Relaxed structures from a DFT study of As on Cd's site in Mg3CdTe4 (P-43m)

They can include metastable forms and reference structures, such as a clean host or a free molecule. Learned potentials proposed many of the starting structures, and made any amorphous part.

A periodic cell (AsCd5Mg18Te24, charge +3), relaxed in r2SCAN+rVV10 with forces of up to 0.13 eV/Å left:
48
Lattice="6.4584 -6.4584 6.4584 6.4584 -6.4584 -6.4584 6.4584 12.9167 0" pbc="T T T"
As 6.453 -6.453 -6.441
Te 8.018 -4.916 -4.903
Te 11.35 4.915 -4.908
Te 11.271 -1.686 -4.824
Te 8.103 1.689 -4.826
Mg 9.688 0.004 -3.29
Mg 9.75 -6.563 -3.183
Mg 6.367 -3.167 -3.203
Mg 13.005 3.171 -3.208
Mg 9.623 6.566 -3.188
Te 11.238 -4.8 -1.673
Te 8.127 -1.667 -1.702
Te 11.25 1.673 -1.699
Te 8.135 4.799 -1.681
Te 4.81 -4.795 -1.624
Te 14.483 -1.605 -1.603
Te 4.888 1.605 -1.603
Te 14.56 4.797 -1.624
Te 11.367 -11.366 -1.534
Te 8 11.37 -1.534
Mg 16.081 -3.272 -0.123
Mg 3.291 3.265 -0.114
Cd 6.456 -6.457 0
Cd 12.894 -6.373 -0.005
Mg 9.701 -3.2 -0.005
Cd 6.542 -0.052 -0.003
Cd 12.833 0.053 -0.002
Mg 9.666 3.201 -0.006
Cd 6.484 6.365 -0.006
Mg 9.648 -9.631 0.122
Mg 9.721 9.636 0.119
Te 8.093 -4.821 1.595
Te 11.267 -1.613 1.637
Te 8.104 1.615 1.64
Te 11.275 4.825 1.592
Te 11.261 -8.026 1.659
Te 4.869 -1.674 1.659
Te 14.499 1.68 1.661
Te 8.111 8.029 1.657
Mg 9.717 -6.322 3.217
Mg 6.593 -3.194 3.214
Mg 12.898 -3.208 3.211
Mg 9.684 -0.002 3.239
Mg 6.471 3.208 3.215
Mg 12.772 3.197 3.214
Mg 9.648 6.321 3.215
Te 8.07 -1.595 4.871
Te 11.305 1.587 4.869

A periodic cell (AsCd5Mg18Te24, charge +1), relaxed in r2SCAN+rVV10 with forces of up to 0.10 eV/Å left:
48
Lattice="6.4584 -6.4584 6.4584 6.4584 -6.4584 -6.4584 6.4584 12.9167 0" pbc="T T T"
Te 11.334 4.88 -4.883
Te 8.098 -4.821 -4.8
Te 11.297 -1.634 -4.828
Te 8.113 1.665 -4.821
Mg 9.734 -6.492 -3.208
Mg 6.427 -3.178 -3.218
Mg 9.703 0.011 -3.248
Mg 12.97 3.227 -3.243
Mg 9.683 6.513 -3.239
Te 8.113 -1.633 -1.658
Te 11.292 1.672 -1.673
Te 8.133 4.825 -1.671
Te 8.1 -8.085 -1.64
Te 4.833 -4.807 -1.645
Te 11.277 -4.805 -1.643
Te 14.539 -1.629 -1.631
Te 4.844 1.641 -1.625
Te 17.723 1.637 -1.639
Mg 9.669 -9.646 0.038
Cd 6.466 -6.444 -0.006
Cd 12.932 -6.411 -0.006
Mg 3.265 -3.246 0.035
Mg 9.694 -3.214 -0.003
Mg 16.14 -3.236 -0.046
Cd 6.496 0.003 -0.007
Cd 12.895 0.02 -0.021
Mg 9.693 3.229 -0.014
Mg 3.259 3.254 -0.024
Cd 6.483 6.427 -0.022
Te 11.283 -8.056 1.628
Te 8.098 -4.818 1.626
Te 4.853 -1.64 1.636
Te 11.286 -1.62 1.625
Te 8.107 1.645 1.63
Te 14.539 1.656 1.627
Te 11.287 4.835 1.609
Te 8.108 8.082 1.62
Mg 9.709 -6.409 3.222
Mg 6.51 -3.207 3.223
Mg 12.918 -3.212 3.217
Mg 9.688 0 3.219
Mg 6.465 3.227 3.218
Mg 12.856 3.205 3.203
Mg 9.662 6.408 3.203
Te 8.097 -1.618 4.841
Te 11.289 1.614 4.832
Te 14.543 4.806 4.816
As 6.483 -6.431 6.43

A periodic cell (AsCd5Mg18Te24, charge -1), relaxed in r2SCAN+rVV10:
48
Lattice="6.4584 -6.4584 6.4584 6.4584 -6.4584 -6.4584 6.4584 12.9167 0" pbc="T T T"
Te 7.951 -4.947 -4.945
Te 11.278 -1.628 -4.804
Te 11.244 4.753 -4.652
Mg 9.622 -6.316 -3.283
Mg 6.599 -3.264 -3.282
Mg 12.897 -3.222 -3.211
Mg 9.694 0.051 -3.244
Mg 6.51 3.235 -3.234
Mg 13.03 3.205 -3.184
Mg 9.703 6.554 -3.191
Te 11.232 -11.125 -1.689
Te 1.734 -1.678 -1.664
Te 8.168 -8.058 -1.616
Te 11.289 -4.819 -1.607
Te 4.863 -4.731 -1.618
Te 8.117 -1.59 -1.627
Te 14.513 -1.634 -1.612
Te 11.315 1.644 -1.626
Te 4.839 1.718 -1.595
Te 8.122 4.854 -1.634
Mg 16.28 -3.111 -0.07
Cd 6.484 -6.426 -0.042
Cd 12.937 -6.437 0.042
Mg 9.705 -3.196 -0.001
Cd 6.455 0.027 0
Cd 12.936 0.029 0.047
Mg 9.698 3.235 -0.018
Mg 9.692 -9.643 0.098
Mg 3.255 -3.227 0.1
Mg 3.156 3.172 0.137
Cd 6.501 6.454 0.056
Te 8.11 -4.799 1.639
Te 14.607 -4.76 1.585
Te 11.307 4.838 1.574
Te 11.322 -8.059 1.707
Te 4.835 -1.57 1.684
Te 11.294 -1.629 1.661
Te 8.106 1.66 1.652
Te 14.507 1.697 1.701
Te 8.177 8.016 1.708
Mg 6.517 -3.157 3.233
Mg 9.689 0.001 3.249
Mg 9.731 -6.385 3.262
Mg 12.834 3.337 3.339
Mg 9.833 6.357 3.369
Te 11.309 1.583 4.849
Te 8.133 -1.617 4.878
As 12.258 5.83 5.838

A periodic cell (AsCd5Mg18Te24, charge -3), relaxed in r2SCAN+rVV10 with forces of up to 0.14 eV/Å left:
48
Lattice="6.4584 -6.4584 6.4584 6.4584 -6.4584 -6.4584 6.4584 12.9167 0" pbc="T T T"
Te 7.995 -4.896 -5.008
Te 11.21 -1.548 -4.92
Te 11.129 3.859 -3.891
Mg 9.96 6.468 -3.711
Mg 9.61 -6.39 -3.405
Mg 6.605 -3.27 -3.319
Mg 9.743 0.224 -3.314
Mg 6.533 3.215 -3.193
Mg 13.347 2.864 -2.884
Te 4.868 -4.825 -1.758
Te 14.45 -1.622 -1.801
Te 11.237 -4.813 -1.725
Te 8.154 -1.544 -1.723
Te 4.813 1.655 -1.659
Te 8.113 4.982 -1.738
Te 8.275 -8.054 -1.569
Te 11.379 1.391 -1.364
Mg 3.225 -3.158 -0.213
Mg 9.732 3.319 -0.167
Cd 6.451 -6.452 -0.082
Mg 9.687 -3.185 -0.059
Cd 6.453 6.514 -0.084
Mg 9.819 -9.778 0.001
Cd 12.892 -6.426 -0.039
Mg 16.311 -2.791 -0.018
Cd 6.458 0.006 -0.049
Mg 3.134 3.217 -0.001
Cd 13.094 -0.182 0.217
As 17.685 -0.718 0.627
Te 14.528 -4.721 1.468
Te 8.095 1.719 1.538
Te 8.24 8.056 1.518
Te 11.342 -8.083 1.638
Te 8.108 -4.804 1.578
Te 4.829 -1.639 1.561
Te 11.299 4.832 1.585
Te 11.246 -1.696 1.728
Te 14.498 1.768 1.677
Mg 6.356 3.269 3.104
Mg 9.652 -6.524 3.228
Mg 6.401 -3.264 3.207
Mg 9.683 0.109 3.209
Mg 9.77 6.491 3.234
Mg 12.958 3.38 3.33
Te 8.069 -1.591 4.739
Te 4.906 -4.877 4.827
Te 11.236 1.746 4.825
Te 8.029 -7.914 4.902

A periodic cell (AsCd5Mg18Te24, charge -2, net moment 1 μB), relaxed in r2SCAN+rVV10:
48
Lattice="6.4584 -6.4584 6.4584 6.4584 -6.4584 -6.4584 6.4584 12.9167 0" pbc="T T T"
Te 7.955 -4.936 -4.998
Te 11.224 -1.601 -4.897
Te 11.118 4.013 -4.053
Mg 9.982 6.528 -3.527
Mg 9.625 -6.372 -3.388
Mg 6.603 -3.261 -3.323
Mg 9.701 0.128 -3.316
Mg 6.538 3.22 -3.22
Mg 13.32 2.926 -2.933
Te 14.503 -1.615 -1.752
Te 4.896 -4.781 -1.693
Te 11.258 -4.818 -1.707
Te 8.14 -1.568 -1.696
Te 4.82 1.663 -1.666
Te 8.134 4.961 -1.723
Te 8.243 -8.039 -1.582
Te 11.356 1.477 -1.484
Mg 3.197 -3.144 -0.164
Mg 9.694 -3.207 -0.053
Mg 16.36 -2.934 -0.092
Cd 6.447 0.014 -0.05
Mg 9.712 3.302 -0.108
Cd 6.453 6.465 -0.052
Mg 9.82 -9.731 -0.019
Cd 6.472 -6.444 -0.038
Cd 12.878 -6.447 -0.012
Mg 3.128 3.174 0.013
Cd 12.998 -0.136 0.138
As 17.575 -0.561 0.511
Te 14.556 -4.747 1.472
Te 8.212 8.043 1.538
Te 8.128 -4.811 1.603
Te 4.821 -1.622 1.567
Te 8.1 1.691 1.558
Te 14.555 1.694 1.621
Te 11.325 4.809 1.595
Te 11.307 -8.08 1.674
Te 11.251 -1.684 1.702
Mg 6.403 3.255 3.145
Mg 6.446 -3.215 3.177
Mg 9.674 0.073 3.218
Mg 9.789 6.485 3.219
Mg 9.623 -6.523 3.288
Mg 13.024 3.327 3.275
Te 4.898 -4.809 4.773
Te 8.08 -1.597 4.779
Te 11.307 1.696 4.783
Te 7.963 -7.94 4.942

A periodic cell (AsCd5Mg18Te24, net moment 1 μB), relaxed in r2SCAN+rVV10:
48
Lattice="6.4584 -6.4584 6.4584 6.4584 -6.4584 -6.4584 6.4584 12.9167 0" pbc="T T T"
Te 7.967 -4.939 -4.937
Te 11.276 -1.639 -4.794
Te 8.072 1.633 -4.803
Te 11.232 4.773 -4.7
Mg 9.642 -6.371 -3.272
Mg 6.539 -3.267 -3.268
Mg 12.933 -3.217 -3.214
Mg 9.691 0.017 -3.216
Mg 12.98 3.222 -3.166
Mg 6.483 3.254 -3.195
Mg 9.687 6.528 -3.165
Te 1.723 -1.661 -1.688
Te 8.133 -8.052 -1.617
Te 4.859 -4.77 -1.609
Te 11.279 -4.804 -1.636
Te 8.107 -1.633 -1.632
Te 14.583 -1.63 -1.62
Te 11.296 1.643 -1.615
Te 4.84 1.689 -1.583
Te 8.118 4.848 -1.601
Mg 9.694 -9.639 0.048
Cd 12.898 -6.45 -0.004
Cd 6.477 -6.433 0.009
Mg 9.714 -3.2 0.009
Mg 16.14 -3.232 0.039
Cd 6.48 0.008 -0.002
Cd 12.928 -0.012 0.004
Mg 9.711 3.243 0.024
Cd 6.441 6.449 0.024
Mg 3.276 -3.214 0.067
Mg 3.179 3.19 0.093
Te 8.121 -4.8 1.642
Te 8.11 1.647 1.65
Te 14.561 1.641 1.635
Te 11.309 4.846 1.646
Te 8.097 8.097 1.639
Te 11.31 -8.083 1.674
Te 4.843 -1.587 1.674
Te 11.301 -1.621 1.665
Mg 9.758 -6.381 3.233
Mg 6.545 -3.145 3.222
Mg 12.924 3.233 3.233
Mg 9.698 6.465 3.231
Mg 9.714 0.031 3.252
Te 4.801 -4.713 4.75
Te 8.145 -1.603 4.87
Te 11.3 1.664 4.856
As 12.556 6.112 6.104

A periodic cell (AsCd5Mg18Te24, charge +2, net moment 1 μB), relaxed in r2SCAN+rVV10:
48
Lattice="6.4584 -6.4584 6.4584 6.4584 -6.4584 -6.4584 6.4584 12.9167 0" pbc="T T T"
Te 8.052 -4.886 -4.87
Te 11.327 4.872 -4.877
Te 11.276 -1.672 -4.833
Te 8.097 1.676 -4.827
Mg 9.688 0.001 -3.28
Mg 9.731 -6.539 -3.207
Mg 6.395 -3.184 -3.218
Mg 12.985 3.187 -3.221
Mg 9.647 6.532 -3.211
Te 11.243 -4.808 -1.668
Te 8.119 -1.662 -1.688
Te 11.258 1.666 -1.69
Te 8.127 4.808 -1.674
Te 4.828 -4.816 -1.637
Te 14.5 -1.62 -1.619
Te 4.868 1.613 -1.614
Te 17.785 1.586 -1.579
Te 14.561 4.8 -1.629
Te 8.052 11.308 -1.587
Mg 16.103 -3.253 -0.085
Mg 3.267 3.247 -0.077
Cd 6.465 -6.466 0.006
Cd 12.903 -6.388 -0.01
Mg 9.692 -3.213 -0.005
Cd 6.522 -0.036 -0.007
Cd 12.846 0.029 -0.014
Mg 9.673 3.212 -0.01
Cd 6.482 6.391 -0.008
As 6.462 12.909 -0.003
Mg 9.662 -9.652 0.086
Mg 9.726 9.635 0.078
Te 11.27 -8.047 1.643
Te 8.093 -4.827 1.615
Te 4.86 -1.669 1.645
Te 11.264 -1.62 1.634
Te 8.104 1.621 1.634
Te 14.514 1.658 1.642
Te 11.278 4.821 1.609
Te 8.115 8.044 1.647
Mg 9.712 -6.374 3.223
Mg 6.551 -3.208 3.225
Mg 12.9 -3.21 3.214
Mg 9.683 -0.001 3.24
Mg 6.464 3.21 3.211
Mg 12.818 3.196 3.215
Mg 9.663 6.36 3.225
Te 8.077 -1.608 4.859
Te 11.297 1.6 4.858

A periodic cell (AsCd5Mg18Te24, charge -2, net moment 1 μB), relaxed in r2SCAN+rVV10:
48
Lattice="6.4584 -6.4584 6.4584 6.4584 -6.4584 -6.4584 6.4584 12.9167 0" pbc="T T T"
Te 7.983 -4.923 -4.954
Te 11.204 -1.636 -4.801
Te 10.883 4.49 -4.128
Mg 9.62 -6.342 -3.312
Mg 6.591 -3.256 -3.312
Mg 9.667 0.125 -3.275
Mg 6.598 3.206 -3.271
Mg 13.026 3.203 -3.052
Mg 9.627 6.629 -3.019
Te 8.12 -1.571 -1.667
Te 14.512 -1.585 -1.74
Te 4.867 1.698 -1.672
Te 8.193 -8.04 -1.57
Te 11.299 -4.842 -1.649
Te 4.891 -4.692 -1.567
Te 11.325 1.563 -1.52
Te 8.027 4.867 -1.509
Mg 16.532 -2.87 -0.277
Mg 9.715 -3.205 -0.061
Mg 3.181 -3.075 -0.054
Mg 9.834 -9.717 -0.043
Cd 6.48 -6.433 0.014
Cd 12.998 -6.435 0.014
Cd 6.436 0.022 -0.033
Mg 3.158 3.16 0.047
Mg 9.723 3.259 0.016
As 18.441 -1.076 0.053
Cd 12.994 -0.053 0.08
Cd 6.377 6.496 0.092
Te 14.671 -4.712 1.445
Te 11.364 -8.07 1.622
Te 8.131 -4.763 1.611
Te 11.321 -1.696 1.641
Te 4.821 -1.568 1.634
Te 8.099 1.64 1.625
Te 14.608 1.678 1.629
Te 8.089 8.172 1.608
Te 11.295 4.861 1.654
Mg 9.742 -6.438 3.188
Mg 6.418 -3.219 3.218
Mg 9.689 -0.049 3.188
Mg 6.425 3.232 3.206
Mg 9.729 6.573 3.249
Mg 12.99 3.302 3.273
Te 11.327 1.562 4.713
Te 8.12 -7.967 4.758
Te 4.927 -4.847 4.82
Te 8.11 -1.648 4.799

A periodic cell (AsCd5Mg18Te24, charge -3), relaxed in r2SCAN+rVV10 with forces of up to 0.16 eV/Å left:
48
Lattice="6.4584 -6.4584 6.4584 6.4584 -6.4584 -6.4584 6.4584 12.9167 0" pbc="T T T"
As 7.06 -4.831 -5.877
Te 11.397 4.869 -4.966
Te 8.131 1.646 -4.735
Te 8.924 -4.634 -3.909
Mg 6.354 -3.524 -3.78
Mg 12.756 -3.213 -3.287
Mg 12.857 3.235 -3.343
Mg 9.779 6.292 -3.294
Mg 9.679 -0.094 -3.187
Mg 10 -6.834 -2.908
Te 7.932 -1.678 -1.752
Te 14.539 -1.706 -1.697
Te 8.022 4.819 -1.656
Te 11.304 8.065 -1.744
Te 11.298 1.594 -1.642
Te 4.683 1.697 -1.582
Te 14.513 4.647 -1.544
Te 11.453 -4.849 -1.439
Mg 9.638 9.707 -0.174
Cd 6.477 -6.432 -0.064
Mg 9.591 -3.218 -0.14
Cd 6.437 0.023 -0.09
Mg 9.674 3.238 -0.064
Cd 12.969 -0.037 -0.02
Mg 2.68 3.007 -0.014
Mg 16.256 3.11 0.003
Cd 6.368 6.446 0.031
Mg 16.197 -3.204 0.051
Cd 13.032 -6.564 0.154
Te 4.882 -1.729 1.527
Te 4.665 4.776 1.512
Te 8.095 -4.806 1.606
Te 11.23 -1.645 1.57
Te 8.027 1.712 1.578
Te 11.301 4.786 1.59
Te 8.096 8.074 1.559
Te 11.129 -7.975 1.662
Te 14.597 1.545 1.658
Mg 9.681 0.085 3.13
Mg 6.422 -3.273 3.24
Mg 12.809 -3.256 3.241
Mg 13.03 3.259 3.241
Mg 9.702 6.452 3.2
Mg 9.528 -6.475 3.352
Te 8.079 -1.514 4.681
Te 11.276 1.656 4.768
Te 11.276 8.037 4.751
Te 14.391 4.896 4.933

A periodic cell (AsCd5Mg18Te24, charge -3), relaxed in r2SCAN+rVV10 with forces of up to 0.16 eV/Å left:
48
Lattice="6.4584 -6.4584 6.4584 6.4584 -6.4584 -6.4584 6.4584 12.9167 0" pbc="T T T"
As 12.156 4.79 -5.704
Te 7.999 -4.852 -4.977
Te 11.203 -1.634 -4.707
Te 10.29 4.688 -3.776
Mg 12.916 3.475 -3.632
Mg 6.528 -3.224 -3.361
Mg 9.587 -6.3 -3.302
Mg 6.63 3.286 -3.266
Mg 9.67 0.094 -3.157
Mg 9.284 6.924 -2.813
Te 8.077 -8.039 -1.714
Te 11.334 -4.807 -1.674
Te 11.447 1.646 -1.688
Te 4.849 1.699 -1.714
Te 4.866 -4.607 -1.551
Te 14.673 -1.665 -1.607
Te 8.065 -1.599 -1.627
Te 7.776 4.952 -1.329
Mg 9.755 -9.676 -0.173
Mg 9.768 3.332 -0.199
Cd 6.458 -6.431 -0.06
Cd 12.974 -6.473 -0.012
Mg 9.71 -3.23 -0.048
Mg 3.145 -3.061 0.016
Cd 12.994 -0.014 -0.041
Cd 6.415 0.069 -0.011
Mg 3.201 3.209 0.034
Mg 16.567 -3.033 0.051
Cd 6.237 6.696 0.26
Te 14.636 -4.82 1.52
Te 8.166 1.694 1.539
Te 11.266 -8.056 1.582
Te 8.103 -4.789 1.61
Te 11.342 -1.669 1.583
Te 14.511 1.792 1.556
Te 11.274 4.87 1.588
Te 4.814 -1.531 1.671
Te 8.233 8.07 1.689
Mg 9.698 -0.03 3.126
Mg 9.649 -6.487 3.249
Mg 6.37 -3.256 3.243
Mg 6.556 3.272 3.225
Mg 12.937 3.346 3.239
Mg 9.829 6.523 3.346
Te 11.272 1.598 4.689
Te 8.027 -7.987 4.847
Te 8.123 -1.64 4.752
Te 4.99 -4.875 4.929

A periodic cell (AsCd5Mg18Te24, charge -1), relaxed in r2SCAN+rVV10:
48
Lattice="6.4584 -6.4584 6.4584 6.4584 -6.4584 -6.4584 6.4584 12.9167 0" pbc="T T T"
Te 11.434 4.914 -4.942
Te 8.125 1.637 -4.826
Te 8.085 -4.684 -4.619
Mg 9.706 -0.048 -3.273
Mg 6.509 3.258 -3.253
Mg 12.831 3.261 -3.294
Mg 9.793 6.333 -3.301
Mg 9.646 -6.474 -3.189
Mg 6.297 -3.13 -3.172
Te 11.291 1.589 -1.655
Te 8.136 11.098 -1.712
Te 11.274 -4.821 -1.634
Te 14.575 -1.713 -1.633
Te 8.07 -1.61 -1.633
Te 4.888 1.685 -1.643
Te 14.553 4.747 -1.622
Te 8.134 4.823 -1.633
Te 11.239 8.055 -1.606
Mg 3.033 3.074 -0.123
Mg 9.684 -3.207 -0.022
Cd 6.47 0.034 0.012
Cd 12.969 -0.02 -0.041
Mg 9.707 3.195 -0.022
Cd 6.475 6.405 0.041
Cd 12.937 6.433 -0.039
Mg 9.72 -9.674 0.084
Cd 12.875 -6.445 0.058
Mg 16.251 -3.187 0.097
Mg 9.66 9.62 0.067
Te 4.756 4.747 1.543
Te 8.048 -4.772 1.583
Te 4.781 -1.584 1.603
Te 11.292 -1.623 1.623
Te 14.586 1.567 1.64
Te 11.306 4.794 1.621
Te 11.161 -7.946 1.715
Te 8.111 1.648 1.655
Te 8.094 8.025 1.715
Mg 6.441 -3.179 3.201
Mg 9.703 0.003 3.249
Mg 12.886 3.127 3.196
Mg 6.414 3.246 3.194
Mg 9.731 6.395 3.28
Mg 9.473 -6.279 3.435
Te 4.841 -4.755 4.794
Te 8.036 -1.572 4.809
Te 11.291 1.596 4.865
As 7.208 -5.814 5.836

A periodic cell (AsCd5Mg18Te24, charge -2, net moment 1 μB), relaxed in r2SCAN+rVV10 with forces of up to 0.10 eV/Å left:
48
Lattice="6.4584 -6.4584 6.4584 6.4584 -6.4584 -6.4584 6.4584 12.9167 0" pbc="T T T"
Te 7.996 -4.917 -4.948
Te 11.198 -1.612 -4.831
Te 11.04 4.358 -4.154
Mg 9.629 -6.354 -3.313
Mg 6.604 -3.262 -3.299
Mg 9.674 0.14 -3.279
Mg 6.577 3.201 -3.261
Mg 9.741 6.505 -3.098
Mg 13.15 3.107 -3
Te 14.447 -1.589 -1.761
Te 8.134 -1.567 -1.662
Te 4.848 1.694 -1.668
Te 11.292 -4.841 -1.647
Te 4.893 -4.727 -1.596
Te 8.224 -8.04 -1.541
Te 11.333 1.558 -1.501
Te 8.042 4.87 -1.544
Mg 16.494 -2.778 -0.279
Mg 3.186 -3.103 -0.072
Mg 9.859 -9.713 -0.012
Cd 6.482 -6.428 0.013
Cd 12.973 -6.418 0.044
Mg 9.727 -3.196 -0.046
Cd 6.447 0.036 -0.042
Mg 3.149 3.173 0.038
Mg 9.724 3.274 0.008
As 18.133 -0.72 0.063
Cd 12.98 -0.061 0.107
Cd 6.403 6.511 0.073
Te 14.66 -4.693 1.455
Te 8.159 -4.789 1.614
Te 4.824 -1.566 1.604
Te 14.67 1.623 1.636
Te 8.103 1.655 1.622
Te 8.159 8.107 1.609
Te 11.354 -8.064 1.672
Te 11.296 -1.671 1.687
Te 11.34 4.826 1.653
Mg 6.481 -3.17 3.154
Mg 9.697 0.016 3.236
Mg 6.386 3.227 3.172
Mg 9.688 -6.491 3.272
Mg 13.065 3.275 3.259
Mg 9.765 6.495 3.275
Te 4.9 -4.744 4.714
Te 8.102 -1.611 4.81
Te 11.341 1.643 4.755
Te 8.018 -7.951 4.883

A periodic cell (AsCd11Mg36Te48, charge +1), relaxed in r2SCAN+rVV10:
96
Lattice="6.4584 12.9167 6.4584 6.4584 6.4584 -12.9167 -6.4584 12.9167 -6.4584" pbc="T T T"
Te 1.614 20.995 -17.745
Mg 0.042 16.124 -16.122
Mg 3.252 19.328 -16.117
Te 4.812 14.557 -14.554
Te 4.813 21.006 -14.556
Te 1.627 17.741 -14.532
Mg 3.2 9.713 -12.874
Cd -0.004 12.924 -12.917
Cd 6.454 12.94 -12.913
Mg 3.229 16.14 -12.902
Cd -0.004 19.374 -12.885
Cd 6.457 19.367 -12.915
Mg 3.224 22.594 -12.91
Te 4.824 11.29 -11.282
Te 1.629 14.547 -11.277
Te 8.097 14.555 -11.274
Te -1.644 17.73 -11.271
Te 4.82 17.742 -11.28
Te 1.634 21.008 -11.271
Te 8.098 21.008 -11.275
Te 4.82 24.191 -11.282
Mg 3.206 6.505 -9.663
Mg -0.006 9.695 -9.682
Mg 6.414 9.712 -9.655
Mg -3.209 12.949 -9.711
Mg 3.224 12.92 -9.679
Mg 9.678 12.908 -9.69
Mg -0.001 16.143 -9.681
Mg 6.446 16.139 -9.692
Mg 3.22 19.364 -9.683
Mg 6.45 22.596 -9.687
Mg 3.227 25.825 -9.691
Te 4.823 8.089 -8.075
Te 1.639 11.274 -8.093
Te 8.093 11.271 -8.094
Te -1.634 14.54 -8.085
Te 4.822 14.551 -8.092
Te 1.626 17.737 -8.085
Te 8.077 17.742 -8.092
Te 4.812 21.009 -8.097
Te 11.289 20.998 -8.076
Te 1.633 24.194 -8.101
Te 8.092 24.189 -8.093
Te 4.819 27.476 -8.106
Mg 3.23 3.233 -6.459
Cd 0.006 6.458 -6.459
As -6.452 12.915 -6.463
Cd 0.022 12.916 -6.454
Cd 6.459 12.923 -6.458
Mg 3.224 16.141 -6.46
Mg 9.665 16.128 -6.502
Mg -3.212 16.162 -6.489
Cd -0.01 19.372 -6.457
Cd 6.429 19.373 -6.46
Mg 3.219 22.6 -6.465
Mg -3.201 9.658 -6.419
Mg 3.225 9.691 -6.443
Te 1.634 8.085 -4.819
Te -1.624 11.28 -4.825
Te 4.832 11.284 -4.826
Te 1.638 14.55 -4.818
Te 8.108 14.562 -4.824
Te -1.647 17.726 -4.818
Te 4.815 17.735 -4.824
Te 11.303 17.768 -4.843
Te 1.633 21.009 -4.816
Te 8.075 21.007 -4.826
Te 4.81 24.198 -4.825
Mg 0.034 3.247 -3.25
Mg -0.041 22.576 -3.259
Mg -3.225 6.45 -3.223
Mg 3.227 6.453 -3.224
Mg 0.006 9.68 -3.222
Mg 6.45 9.682 -3.228
Mg 3.231 12.908 -3.233
Mg 0 16.136 -3.229
Mg 6.453 16.144 -3.236
Mg 3.224 19.365 -3.229
Te 8.1 17.739 -1.65
Te 1.623 4.826 -1.624
Te 4.816 8.088 -1.633
Te 1.633 11.283 -1.635
Te 4.82 14.552 -1.644
Te 1.633 17.732 -1.637
Te -1.636 21 -1.635
Te 4.817 21.008 -1.638
Te 1.627 24.199 -1.628
Mg 3.22 9.68 -0.009
Cd 6.454 12.914 -0.025
Mg 3.228 16.137 -0.006
Cd -0.003 19.352 -0.002
Te 4.823 11.281 1.621
Te 8.087 14.545 1.623
Te 4.824 17.728 1.637
Te 1.632 20.996 1.633
Mg 3.202 12.873 3.204

A periodic cell (AsCd11Mg36Te48, charge -1), relaxed in r2SCAN+rVV10:
96
Lattice="6.4584 12.9167 6.4584 6.4584 6.4584 -12.9167 -6.4584 12.9167 -6.4584" pbc="T T T"
Te 1.504 20.885 -17.859
Mg 3.153 19.484 -16.214
Mg 0.044 16.135 -16.097
Te 4.83 14.558 -14.542
Te 1.672 17.759 -14.541
Te 4.83 20.996 -14.541
Mg 3.236 9.714 -12.868
Cd 0.005 12.915 -12.892
Mg -3.211 16.159 -12.914
Mg 3.233 16.16 -12.908
Cd 0.008 19.381 -12.929
Mg 3.245 22.601 -12.921
Te 1.642 14.56 -11.264
Te 4.823 17.748 -11.274
Te -1.619 17.751 -11.278
Te 1.645 21.011 -11.273
Te 4.85 24.166 -11.261
Te 8.106 27.457 -11.265
Te 4.846 11.29 -11.243
Mg 6.565 9.616 -9.758
Mg 0 9.698 -9.667
Mg 3.242 12.915 -9.676
Mg -3.207 12.955 -9.673
Mg 6.44 16.136 -9.689
Mg -0.002 16.151 -9.661
Mg 3.23 19.373 -9.669
Mg 0.007 22.61 -9.684
Mg 6.498 22.556 -9.681
Mg 3.243 25.852 -9.72
Mg 3.24 6.498 -9.646
Mg 9.797 19.271 -9.575
Te 4.849 8.13 -8.083
Te 1.637 11.292 -8.076
Te 8.087 11.265 -8.087
Te 4.821 14.549 -8.078
Te -1.636 14.583 -8.067
Te 8.031 17.729 -8.079
Te 1.632 17.75 -8.072
Te 4.806 21.023 -8.069
Te 1.659 24.212 -8.111
Te 8.096 24.198 -8.072
Te 4.834 27.457 -8.073
As 12.239 18.708 -7.104
Cd 0.008 6.469 -6.452
Mg 3.253 9.697 -6.453
Cd -0.018 12.921 -6.45
Cd 6.5 12.931 -6.453
Mg 9.79 16.233 -6.53
Mg -3.207 9.693 -6.419
Mg 3.232 16.151 -6.449
Cd -0.003 19.381 -6.421
Cd 6.442 19.384 -6.439
Mg 3.196 22.6 -6.423
Mg -3.312 16.064 -6.349
Te 8.137 14.577 -4.876
Te 1.646 8.105 -4.815
Te -1.639 11.305 -4.791
Te 4.846 11.297 -4.824
Te 1.638 14.553 -4.816
Te -1.636 17.72 -4.832
Te 4.808 17.753 -4.8
Te 1.585 21.027 -4.789
Te 8.089 21.014 -4.805
Te 4.818 24.205 -4.805
Te 11.222 17.671 -4.689
Mg 6.496 16.144 -3.264
Mg 0.046 3.259 -3.225
Mg -3.212 6.447 -3.211
Mg 3.234 6.456 -3.217
Mg -0.005 9.705 -3.231
Mg 3.244 12.916 -3.23
Mg -0.011 16.141 -3.216
Mg -3.23 19.336 -3.231
Mg 3.196 19.392 -3.217
Mg -0.074 22.673 -3.15
Te 4.846 14.567 -1.657
Te 1.72 24.146 -1.69
Te 1.67 4.829 -1.61
Te 4.836 8.091 -1.64
Te 1.637 11.289 -1.641
Te 1.651 17.706 -1.614
Te 8.097 17.753 -1.627
Te -1.633 20.943 -1.635
Te 4.824 21.013 -1.624
Cd 0.003 6.446 0.004
Mg 3.221 9.677 -0.022
Cd 0.017 12.937 0.018
Cd 6.475 12.926 -0.023
Mg 3.232 16.098 0.036
Cd 0.016 19.347 0.014
Te 1.644 8.092 1.645
Te 4.832 11.272 1.572
Te 8.105 14.557 1.627
Te 4.839 17.738 1.637
Te 1.679 14.472 1.679
Te 4.77 14.669 4.766
